Simulation summary

Task: estimate the PBE result for a sheet of SnMoS4 (both in-plane lattice constants changed by -1%).
Answer: workfunction 5.9 eV

Task: estimate the LDA result for Zr6MnTe2 (P-62m) (+3% biaxial strain parallel to (10-10)).
Answer: calculated E_gap 0.0 eV

Task: estimate the LDA result for CrCo3Tl2Se4 (P-4m2) (strained +1.2% in shear between [110] and [001]) (remark: doubtful).
Answer: magnetic moment 0.4 μB/atom

Task: estimate the PBE+D3(BJ) result for AlBN2 (P-3m1) (under an applied pressure of 1 GPa).
Answer: directional harmonic mean hole mass ⟨1/mh*⟩⁻¹ 2.602 m_e

Q: What does PBEsol give for TiAl2NbCo8 (R3m)?
A: The density is 7.800 g/cm3, the ⟨dNN⟩ is 2.430 Å, the a-axis lattice constant is 4.662 Å, the cell parameter along the c axis is 22.60 Å and the average distance from the Al site to its 16 nearest neighbors is 2.743 Å.

Q: What does PBEsol give for TiTa5Al2C4 (P3m1) (-1.6% uniaxial strain parallel to [11-20])?
A: The density of electronic states g(E) within roughly 0.4 eV on either side of the Fermi level is 0.273 states/eV per atom.

Q: What does PBE give for HfCo2PdSi4 (Pm)?
A: The a-axis lattice constant is 6.000 Å, the lattice parameter b is 2.991 Å, the cell parameter along the c axis is 6.421 Å, the density is 7.637 g/cm3, the ⟨dNN⟩ is 2.384 Å and the lattice angle β of the conventional cell is 103.6 degrees.

Task: estimate the EAM (force field) result for B2 MgAu (Pm-3m) (+1.5% biaxial strain parallel to (111)).
Answer: strain energy 5.365 meV/atom and mean in-plane normal stress in the tension-positive convention 2.921 GPa

Task: estimate the PBE+D3(BJ) result for La5Sb3 (P63/mcm).
Answer: density of electronic states g(E) within roughly 0.4 eV on either side of the Fermi level 0.929 states/eV per atom

Q: What does PBE give for CdSn2O3 (C2/m) (-1.2% uniaxial strain along [010])?
A: The me* is 0.41 m_e.

Q: What does PET-OMAD-S (machine-learned potential) give for Zn3GaN (Pm-3m)?
A: The compression modulus is 98 GPa.

Q: What does r2SCAN+D3(BJ) give for Sn6SiC5 (Cm) (under an applied pressure of 2 GPa)?
A: The calculated E_gap is 0.0 eV.

Q: What does PBE give for HfTi3O8 (Cm) (-2.25% biaxial strain parallel to (001))?
A: The a-axis lattice constant is 12.37 Å, the lattice parameter b is 3.772 Å, the cell parameter along the c axis is 8.931 Å, the density is 4.919 g/cm3, the ⟨dNN⟩ is 1.851 Å and the minimum first-shell coordination distance d_min of Ti is 1.752 Å.

Task: estimate the PBE result for MgO (+1.5% biaxial strain parallel to (111)).
Answer: strain energy 5.045 meV/atom and mean in-plane normal stress in the tension-positive convention 5.326 GPa

Q: What does PBEsol give for Ba2VNbO6 (P4/mmm) (+1.5% uniaxial strain along [001], other dimensions held)?
A: The ⟨dNN⟩ is 2.161 Å, the minimum first-shell coordination distance d_min of V is 2.009 Å and the largest V–ligand distance in the first coordination shell is 2.069 Å.

Task: estimate the PBE result for rocksalt TaN.
Answer: density of electronic states g(E) within roughly 0.2 eV on either side of the Fermi level 0.398 states/eV per atom